Calculated properties

When the (110) facet of RuCo₂Ni₂Al₅ (P4mm) (6.2 Å thick film) is calculated with DFT-PBEsol (remark: doubtful: the cells may be in different spin or electronic states, so their differences needn't come from the stated change), the net magnetization is 0.01 μB per atom.

When the (001) surface of EuGa (C2/m) (5.2 Å film) is calculated with BEEF-vdW, the net magnetization is 3.58 μB per atom.

We ran DFT-r2SCAN on the (110) facet of Ti₃Co₂ (P4/mmm) (6.2 Å thick film) (remark: doubtful: two programs disagree under PBEsol) and found that its net magnetization is 0.13 μB per atom.

We ran DFT-PBEsol on the (110) facet of Cr₂CoGe (F4̄3m) (4.0 Å thick film) (remark: doubtful: the result may have an error that comes from the set-up or the analysis) and found that its net magnetization is 0.21 μB per atom.

When CaIr₂O₆ (P3̄1m) is calculated with DFT (LDA), the net magnetization is 0.22 μB per atom.

When the (0001) surface of Fe3Ir (R-3m) (5.1 Å film) is calculated with DFT-r2SCAN, the net magnetization is 2.35 μB per atom.

When a sheet of PbMnBr₄ (P2/m) (3-layer-thick film) is calculated with r²SCAN+D3(BJ), the net magnetization is 0.83 μB per atom.

When the (100) facet of MnAuZn₂ (I4̄m2) (4.0 Å thick film) is calculated with HSE12s, the net magnetization is 1.21 μB per atom.

We ran DFT-PBEsol on the (100) facet of MnGaAl₂ (I4/mmm) (5.6 Å thick film) and found that its net magnetization is 0.51 μB per atom.

When the (110) facet of V₃S₄ (C2/m) (9.2 Å thick film) is calculated with DFT-PBEsol (remark: not the ground state), the net magnetization is 0.32 μB per atom.

When NaPrS₂ (Fddd) is calculated with DFT-HSE06, the net magnetization is 0.50 μB per atom.

When the (112̄0) facet of CePdP (P6₃/mmc) (4.1 Å thick film) is calculated with DFT-r2SCAN, the net magnetization is 0.33 μB per atom.

When the (100) facet of Pt₂Pd₂Ni₅ (C2/m) (10.4 Å thick film) is calculated with DFT (LDA), the net magnetization is 0.53 μB per atom.

We ran DFT-r2SCAN on Ti₄CuNiAl₆ (P3̄m1) and found that its net magnetization is 0.34 μB per atom.

We ran DFT (LDA) on ScCrO4 (I41/amd) and found that its net magnetization is 0.16 μB per atom.

When FeCoAu₄ (Pm) is calculated with DFT-r2SCAN, the net magnetization is 0.88 μB per atom.

When the (112̄0) facet of LaFeSi₂ (R3̄m) (7.8 Å thick film) is calculated with AM05 (remark: doubtful), the net magnetization is 0.18 μB per atom.

We ran BEEF-vdW on Cr₃Co (Cmcm) (remark: doubtful) and found that its net magnetization is 0.70 μB per atom.

We ran DFT-r2SCAN on the (100) facet of VCoPtPd (I4̄m2) (7.5 Å thick film) (remark: doubtful: the cells may be in different spin or electronic states, so their differences needn't come from the stated change) and found that its net magnetization is 0.39 μB per atom.

When the (111) facet of Rb₂ReBr₆ (Fm3̄m) (12.1 Å thick film) is calculated with DFT-HSE06 (remark: not the ground state), the net magnetization is 0.33 μB per atom.

We ran DFT-PBEsol on a (11-20) film of RuCu (thickness of about 8 Å, with substitution of the outermost Ru by Co) and found that its net magnetization is 0.36 μB per atom.

We ran DFT-r2SCAN on the (11-20) surface of AcCuTeO6 (P312) (7.8 Å film) and found that its net magnetization is 0.07 μB per atom.

We ran DFT-HSE06 on Pt₃PdNi₄ (P4mm) (remark: doubtful: the cells may be in different spin or electronic states, so their differences needn't come from the stated change) and found that its net magnetization is 0.65 μB per atom.

When the (110) facet of Ti₂CoPd (P4/mmm) (5.9 Å thick film) is calculated with r²SCAN+rVV10 (remark: doubtful), the net magnetization is 0.09 μB per atom.